Crystal, System, Method, Remark, Result
the reaction cyclo[CCCHCH(O)CH]* → CHCCCHCHO* on Rh(100), -, r2SCAN+rVV10//rev-vdW-DF2, the same calculation in rev-vdW-DF2 missed its lab check, "ETS − EIS, with the adsorbed reactant as initial state 1.24 eV"
dissociation of adsorbed CH₃CH₂OH into CH₂CH₂OH* and H* on Ru(0001) carrying 0.6 p-cymene per nm², "1.59 nm² cell, cymene: p-cymene", optB88-vdW//rev-vdW-DF2, the same calculation in rev-vdW-DF2 missed its lab check on clean surfaces' barriers, "ETS − EIS, with the adsorbed reactant as initial state 0.77 eV; Ea,rev (from separately adsorbed products) 0.78 eV"
Al(C₂H₅)₃* → Al(C₂H₅)₂* + C₂H₅* on RuAl(100) with Al termination and a CO precoverage of 7.4 per nm², A = 1.07 nm², rev-vdW-DF2, "this method missed its lab check on clean surfaces' barriers; the layer rearranges into a lower form than its reference; the barrier may be too high, as the path starts above the reactants' lowest state; the surface itself rearranges; the layer rearranges into a higher form than its reference, and a lower one may exist; an earlier saddle may be higher", "ETS − EIS, with the adsorbed reactant as initial state 0.64 eV"
reaction Ni(dmap)2* → Ni(CH3N(CH3)CHCH(CH3)O)(dmap)* + H* on Ni/Si-terminated NiSi(111) precovered with 2.6 N(CH3)2 per nm², "1.54 nm² cell, dmap: 1-dimethylamino-2-propoxide", rev-vdW-DF2, "this method missed its lab check on clean surfaces' barriers; the layer rearranges into a higher form than its reference, and a lower one may exist", "ETS − EIS, with the adsorbed reactant as initial state 2.11 eV"
dissociation of adsorbed CH₃CH(CH₃)OH to adsorbed CH₃CH(CH₂)OH and H on Ir(111) with 3.1 preadsorbed acetylacetonate ligands per nm², "1.61 nm² cell, acac: acetylacetonate", RPBE//rev-vdW-DF2, "the layer has a lower arrangement that the search missed; the layer rearranges into a higher form than its reference, and a lower one may exist; the search may have missed a lower arrangement of the layer; the reactant is unbound in this method, so this means little", "ETS − EIS, with the adsorbed reactant as initial state 1.46 eV"
reaction NiCp(NO)* → Ni(NO)* + (Cp)* on Al/Ni-terminated NiAl(110) precovered with 4.3 C2H5 per nm², A = 0.94 nm², optB88-vdW//rev-vdW-DF2, "the same calculation in rev-vdW-DF2 missed its lab check on clean surfaces' barriers; the layer rearranges into a higher form than its reference, and a lower one may exist; a lower path may have been missed; only an estimate, as no saddle converged", "ETS − EIS, with the adsorbed reactant as initial state 2.08 eV; ETS − E(gas-phase reactant) 0.44 eV"
the reaction SiH4* → SiH3* + H* on Si-terminated CoSi2(111) precovered with 3.4 (EtCp) per nm², 1.49 nm² cell, rev-vdW-DF2, "this method missed its lab check on clean surfaces' barriers; the layer has a lower arrangement that the search missed; the barrier may be too high, as the path starts above the reactants' lowest state; DFT didn't follow the whole path", "ETS − EIS, with the adsorbed reactant as initial state 0.96 eV; ETS − E(gas-phase reactant) 0.71 eV"
CH₃CH₂I* → CH₂CH₂I* + H* on Mo(110) precovered with 8.9 Cl/nm², A = 1.12 nm², optB88-vdW//rev-vdW-DF2, "the same calculation in rev-vdW-DF2 missed its lab check on clean surfaces' barriers; the barrier may be too high, as the path starts above the reactants' lowest state; the layer rearranges into a higher form than its reference, and a lower one may exist", "ETS − EIS, with the adsorbed reactant as initial state 1.87 eV; ETS − E(gas-phase reactant) 1.43 eV"
reaction Cu(P(CH3)3)(acac)* → Cu(P(CH3)3)* + acac* on Al-terminated θ-CuAl2(001) precovered with 10.9 Al per nm², "1.83 nm² cell, acac: acetylacetonate", RPBE//rev-vdW-DF2, the surface itself rearranges; an adsorbed state may be short-lived; it may split as it lands; the saddle has no imaginary mode on a rigid slab; an earlier saddle may be higher, "ETS − EIS, with the adsorbed reactant as initial state 0.10 eV"
"ligand-loss step in which adsorbed Cu(CH₃C(CH₂)CH₃) sheds its CH₃C(CH₂)CH₃ ligand, which stays adsorbed, leaving Cu*, on η2-CuAl(001) terminated by both Al and Cu (axes b < c < a)", -, RPBE//rev-vdW-DF2, -, "ETS − EIS, with the adsorbed reactant as initial state 1.03 eV"
reaction SiH3CH3* → CH3* + SiH3* on Ru/Si-terminated CsCl-type RuSi(110) precovered with 8.2 CH3 per nm², A = 0.97 nm², rev-vdW-DF2, "this method missed its lab check on clean surfaces' barriers; the surface itself rearranges; the layer rearranges into a higher form than its reference, and a lower one may exist; the saddle has no imaginary mode on a rigid slab; the saddle is mainly another motion than the bond's breaking", "ETS − EIS, with the adsorbed reactant as initial state 2.20 eV; Ea,rev (from separately adsorbed products) 0.93 eV"
CH₃OH* → CH₂OH* + H* step on ZrSi₂(021) with Si termination and axes c < a < b, -, r2SCAN+rVV10//rev-vdW-DF2, the same calculation in rev-vdW-DF2 missed its lab check, "ETS − EIS, with the adsorbed reactant as initial state 1.47 eV; ETS − E(gas-phase reactant) 0.66 eV"
the reaction CH3CH* → CH3C* + H* on Si/Ti-terminated Ti5Si3(0001), -, optB88-vdW//rev-vdW-DF2, the same calculation in rev-vdW-DF2 missed its lab check; the program warned about an electronic state, "ETS − EIS, with the adsorbed reactant as initial state 0.50 eV"
MoCl₄(ads) → MoCl₃(ads) + Cl(ads) on Si-terminated Mo₅Si₃(110), -, rev-vdW-DF2, this method missed its lab check; a bond is so stretched that an adsorbate may be little more than its pieces; the path may not begin at the reactant's pose; it probably has a faster way to split, "ETS − EIS, with the adsorbed reactant as initial state 0.02 eV"
SiH₃N(CH₃)₂* → N(CH₃)₂* + SiH₃* on tetragonal WSi₂(112) (Si-terminated) with 6.4 Br/nm² preadsorbed, A = 1.24 nm², RPBE//rev-vdW-DF2, "the surface itself rearranges; the layer has a lower arrangement that the search missed; the reactant is unbound in this method, so this means little", "ETS − EIS, with the adsorbed reactant as initial state 3.17 eV"
reaction Ti(N(CH3)2)2Cl2* → Ti(N(CH3)2)2Cl* + Cl* on Al-terminated γ-TiAl(110) precovered with 7.3 CH3 per nm², A = 1.37 nm², r2SCAN+rVV10//rev-vdW-DF2, "the same calculation in rev-vdW-DF2 missed its lab check on clean surfaces' barriers; the surface itself rearranges; the layer rearranges into a lower form than its reference; an adsorbed state may be short-lived; the barrier may be far too high, as the path may not begin at the reactant's lowest pose; counts from the reactant's rearranged layer; the slab's lower magnetic state isn't used", "ETS − EIS, with the adsorbed reactant as initial state 0.50 eV"
Al(C₂H₅)₃* → Al(C₂H₅)₂* + C₂H₅* on Al₃Ti(110) with Al termination and a CH₃CH(CH₃)O precoverage of 2.9 per nm², A = 1.4 nm², rev-vdW-DF2, this method missed its lab check on clean surfaces' barriers; an adsorbed state may be short-lived; the layer rearranges into a lower form than its reference, "ETS − EIS, with the adsorbed reactant as initial state 0.25 eV"
the reaction Ti(CH3CH(CH3)O)4* → Ti(CH3CH(CH3)O)3* + CH3CH(CH3)O* on Si-terminated C54-TiSi2(111) precovered with 3.3 N(CH3)2 per nm², 1.82 nm² cell, optB88-vdW//rev-vdW-DF2, "the same calculation in rev-vdW-DF2 missed its lab check on clean surfaces' barriers; only an estimate, as no saddle converged", "ETS − EIS, with the adsorbed reactant as initial state 1.94 eV; ETS − E(gas-phase reactant) 0.75 eV"
"H-transfer step from adsorbed CH₃CHCHC to the Pt(111) surface, CH₃CHCHC* → CH₂CHCHC* + H*", -, RPBE//rev-vdW-DF2, "the barrier may be too low, as DFT didn't follow the whole path", "ETS − EIS, with the adsorbed reactant as initial state 0.73 eV"
"Zr(C₂H₄)Br₃* splitting into ZrBr₃* and C₂H₄* on the (110) facet of D0₂₃-ZrAl₃, Al-terminated", -, r2SCAN+rVV10//rev-vdW-DF2, the same calculation in rev-vdW-DF2 missed its lab check, "ETS − EIS, with the adsorbed reactant as initial state 1.02 eV"
formation of CH₃* and N* from adsorbed CH₃N on (010)-oriented ScSi with Sc/Si surface termination (Miller indices for c < a < b), -, rev-vdW-DF2, this method missed its lab check, "ETS − EIS, with the adsorbed reactant as initial state 1.49 eV"
reaction Hf(N(CH3)2)3(NH2)(Cp)* → Hf(N(CH3)2)3(Cp)* + NH2* on Hf/N-terminated HfN(100), -, RPBE//rev-vdW-DF2, "only an estimate, as no saddle converged", "ETS − EIS, with the adsorbed reactant as initial state 0.83 eV"
reaction HfCpCl3* → Hf(cyclo[CCHCHCHCH])Cl3* + H* on Si-terminated HfSi(210) (axes b < c < a), -, rev-vdW-DF2, "this method missed its lab check; the barrier may be too low, as DFT didn't follow the whole path", "ETS − EIS, with the adsorbed reactant as initial state 0.96 eV; ETS − E(gas-phase reactant) -1.42 eV"
formation of SiH₃* and H* from SiH₄* on the Co/Si-terminated CoSi(100) slab with CH₂CHCH₂ preadsorbed at a surface density of 3.4 nm⁻², A = 1.17 nm², optB88-vdW//rev-vdW-DF2, "the same calculation in rev-vdW-DF2 missed its lab check on clean surfaces' barriers; the layer rearranges into a higher form than its reference, and a lower one may exist; it may split as it lands", "ETS − EIS, with the adsorbed reactant as initial state 0.17 eV"